DFT results

## zinc-blende GaAs in F-43m, interstitial Ir, charge +2, spin 1/2, about Cs symmetry, nucleus: As with 4 Ga at 2.45 to 2.46 Å, 6.16 Å from the atom with the most spin, mean of 2 alike
hybrid DFT (HSE06) results
remark: the isotropic part lacks core polarization; in a test radical the isotropic part was over 25% off the all-electron value
isotropic part of the ⁷⁵As hyperfine interaction: 38.7 MHz
⁷⁵As dipolar hyperfine coupling A_dip (A∥ = A_iso + 2A_dip): 6.03 MHz